{"compound": "Ta₄MoS₃Se₇", "space_group": "Cm", "system": "substitutional nitrogen impurity at the sulfur site (N_{S}) (site 1 of 3), site fraction 1/9", "method": "r²SCAN+SOC", "average DOS within approximately ±0.4 eV of the Fermi level [states/eV per atom]": 0.454}
{"compound": "Sc₄Ir₂Rh(0001) slab", "space_group": "R-3m", "system": "thickness t = 14.6 Å", "method": "HSE12s", "average DOS within approximately ±0.2 eV of the Fermi level [states/eV per atom]": 0.562}
{"compound": "Y3Fe4Si4", "space_group": "I-42m", "method": "r2SCAN", "average DOS within approximately ±0.4 eV of the Fermi level [states/eV per atom]": 0.816}
{"compound": "Ta₂MoN₃(11-20) slab", "space_group": "P-6m2", "system": "thickness t = 5.8 Å", "method": "HISS", "remark": "doubtful: it includes the strain energy of another functional's geometry", "E_surf [J/m2]": 3.0}
{"compound": "Ba2Cu3Se2O2", "space_group": "I4/mmm", "system": "(100) surface, 4.0 Å film", "method": "PBEsol", "vacuum work function [eV]": 4.6}
{"compound": "RbZnP", "space_group": "P63/mmc", "system": "(11-20) surface, 8.1 Å film", "method": "optPBE-vdW", "VBM depth below vacuum [eV]": 3.6}
{"compound": "Ca₄Mg", "space_group": "I4/m", "system": "neutral magnesium antisite on the calcium site (Mg_{Ca}), 25-atom host supercell, Ca-rich regime", "method": "PBEsol", "E_f [eV]": 0.2}
{"compound": "TiNbCoSi₂", "space_group": "C2/m", "method": "r2SCAN", "avg. distance from Ti to its 16 NNs [angstrom]": 2.883}
{"compound": "hexagonal Laves phase MgIr₂(10-10) slab", "system": "thickness t = 13.4 Å", "method": "r2SCAN", "vacuum work function [eV]": 4.2}
{"compound": "ScSb₅Se₆Te₃", "system": "2D sheet", "method": "SCAN+rVV10", "calculated widest band gap in the vicinity of the Fermi level [eV]": 0.959, "calculated energy gap between occupied and unoccupied states [eV]": 0.959}
{"compound": "stannite Cu₂CdGeTe₄", "system": "substitutional magnesium impurity at the copper site (Mg_{Cu}), site fraction 1/8", "method": "r2SCAN", "lattice parameter a [angstrom]": 6.237, "unit cell dimension c [angstrom]": 12.11, "mean distance between the dopant and its 4 nearest neighbours [angstrom]": 2.775, "relative change in volume per atom [%]": 2.673}
{"compound": "LaAuAl₆", "space_group": "P4/mmm", "method": "r²SCAN-L", "remark": "doubtful: it includes the strain energy of another functional's geometry", "formation energy per atom [eV atom⁻¹]": -0.4}
{"compound": "CaMg₂P₂O₈(10-11) slab", "space_group": "P-3", "system": "thickness t = 3.8 Å", "method": "PBEsol", "VBM depth below vacuum [eV]": 7.2}
{"compound": "Y2CuAl3", "space_group": "P3m1", "system": "Ni substituting for Cu, 1 in 4", "method": "r2SCAN", "lattice parameter a [angstrom]": 4.430, "unit cell dimension c [angstrom]": 7.257, "mean distance between the dopant and its 10 nearest neighbours [angstrom]": 2.902, "relative change in volume per atom [%]": -0.329}
{"compound": "zirconium disulphide", "system": "substitutional selenium impurity at the sulfur site (Se_{S}) in a sheet, doped with 5.56% selenium", "method": "MS0", "remark": "doubtful: the result may have an error that comes from the set-up or the analysis", "CBM depth below vacuum [eV]": 5.1}
{"compound": "SrNbNO₂", "space_group": "Ima2", "system": "substitutional sulfur impurity at the nitrogen site (S_{N}), site fraction 1/6", "method": "HSE06", "remark": "doubtful: it includes the strain energy of another functional's geometry", "energy of substitution [eV]": 0.9}